crystal	symmetry	case	method	remark	result	lab value
monoclinic ReAg24P23S24	Cm, monoclinic	-	r²SCAN	the magnetic order is undecided	largest atomic moment 0.82 μB; magnetisation 0.02 T; lead of parallel spins over the best other order 0.0 meV per magnetic atom	-
Ca2CeO4	Pbam	(010) surface	r²SCAN	-	surface energy 0.92 J/m2	-
tetragonal magnesium boron nitride	P4/mmm, tetragonal	neutral nitrogen vacancy (VN)	r²SCAN	-	change of the net moment by a vacancy 0.00 μB	-
monoclinic SnBa2S4	P21/c, monoclinic	-	HSE	-	theoretical least direct gap 3.02 eV; theoretical band gap with spin-orbit coupling 3.01 eV	-
InSiSe3	P-31m	-	rev-vdW-DF2	-	density 5.02 g/cm³; energy above competing phases -48 meV/atom	-
triclinic RuSn3Ti16O40	P1, triclinic	-	r²SCAN	-	largest atomic moment 1.11 μB; magnetisation 0.00 T; lead of parallel spins over the best other order -6 meV per magnetic atom	-
hexagonal AgLuGe	P-62m, hexagonal	-	r²SCAN	-	theoretical band gap 0.00 eV	-
rhombohedral InAsF6	R-3, rhombohedral	-	HISS	-	theoretical band gap by HISS 5.13 eV; theoretical excess of the least direct gap over the band gap by HISS 0.17 eV	-
tetragonal Ga6NbZr	P4/mmm, tetragonal	neutral niobium vacancy (VNb)	r2SCAN with the RPA's correction	-	energy of a vacancy of Nb with the RPA's correction 2.20 eV	-
Th2In	I4/mcm	(312) surface	r2SCAN+rVV10	-	surface energy 1.36 J/m2	-
(10-1)-oriented triclinic PtICl surface	P-1, triclinic	-	r2SCAN+rVV10	-	surface energy 0.15 J/m2	-
hexagonal ThRb2Si3O9	P63/m, hexagonal	-	HSE	-	theoretical band gap 6.25 eV	-
triclinic Ti5Fe11O24	P1, triclinic	-	r²SCAN	the magnetic order is undecided	largest atomic moment 3.72 μB; magnetisation 0.34 T; lead of parallel spins over the best other order -106 meV per magnetic atom	-
(10-15)-oriented trigonal Al4La3Si6 surface	P-3m1, trigonal	-	r²SCAN	-	work function 3.97 eV	-
(103)-oriented orthorhombic Lu3GeSe2 surface	Immm, orthorhombic	-	r2SCAN+rVV10	-	work function 3.11 eV	-
calcium ferrite-type CaAl2O4	Pnma, orthorhombic	indium-for-calcium substitution (InCa)	r2SCAN, against HSE06's band edges	-	defect's donor level, below the conduction-band bottom 2.13 eV; defect's acceptor level, above the valence-band top 4.70 eV; defect's deepest level, from the nearer band edge 2.13 eV	-
monoclinic CrLa2O6	C2/c, monoclinic	-	HSE	-	formation energy -2.75 eV/atom	-
Tm4PtGe3	Pmm2	(111) surface	r²SCAN	-	surface energy 1.07 J/m2	-
monoclinic Co3NaO6	C2, monoclinic	-	r2SCAN+U	-	formation energy -1.21 eV/atom	-
SnGe3	P-4m2	dilute Sb solute	r²SCAN	-	heat of solution of Sb on Sn's site 0.52 eV; heat of solution of Sb on Sn's site at saturation 0.56 eV; change of volume by one atom of Sb on Sn's site 8.1 Å³	-
MnP-type nickel monosilicide	Pnma, orthorhombic	-	GGA-PBEsol	-	density 6.11 g/cm³; energy above competing phases -41 meV/atom; states at Fermi level 0.25 per eV per atom	density 5.86 g/cm³ (B31 (MnP type))
orthorhombic ThBa2S4	Pbam, orthorhombic	-	r²SCAN	-	shear modulus 23 GPa; Young's modulus 59 GPa	-
AlTi2N MAX phase	-	-	r2SCAN+rVV10	-	net magnetic moment 0.00 μB/atom	-
MgCoAl2	Cmcm	-	r²SCAN	-	volume 15.4 Å³/atom	-